## BiSbSTe2 [R3m], sheet, 2 layers
MS2 results
calculated band gap: 0.39 eV

## KRbS3 [#36]
revTPSS results
calculated band gap: 1.59 eV

## NbSSe [#160], 2D form, 4-layer slab
optB86b-vdW results
calculated band gap: 0.00 eV

## (001) silicon surface, slab thickness 20.4 Å, H-passivated
HSE06@PBE results
calculated band gap: 1.43 eV
measured: bulk Si (Fd-3m): band gap = 1.17 eV (indirect)

## BaGa2InNaP4 [#111]
GGA-PBEsol results
calculated band gap: 0.00 eV

## Li4PH [I41/a]
LDA (VWN) results
calculated band gap: 1.06 eV

## (0001) tin dioxide surface [#152], thickness t = 8.3 Å
HSE06@PBE results
calculated band gap: 3.36 eV
measured: SnO2 (P42/mnm): band gap = 3.6 eV (n-type)

## (100) GaSbTi surface [#43], thickness t = 6.6 Å
GGA-PBEsol results
calculated band gap: 0.00 eV

## Cr2MgSe4 [#227]
mBJ results
calculated band gap: 1.46 eV

## HfPdAl [F-43m], (110) surface, 10.9 Å film
DFT-LDA results
calculated band gap: 0.00 eV

## (100) Ga3LaPd surface [#119], thickness t = 4.2 Å
GGA-PBE results
calculated band gap: 0.00 eV

## PtCuSn2 [Pnnm], (010) surface, 10.7 Å film
GGA-PBE results
calculated band gap: 0.00 eV

## S4Se5 [#1]
r²SCAN+rVV10 results
calculated band gap: 1.19 eV

## (110) zinc selenide surface, thickness t = 6.0 Å
HSE results
calculated band gap: 2.90 eV
measured: bulk ZnSe (F-43m): band gap = 2.69 eV (direct)

## gamma-indium monoselenide [#160]
PBE+D3(BJ) results
calculated band gap: 0.29 eV
measured: band gap = 1.32 eV (rhombohedral, indirect)

## Ba2SnPbO6, (100) film, about 9 Å thick, with S for the outermost O
vdW-DF-C09 results
calculated band gap: 0.00 eV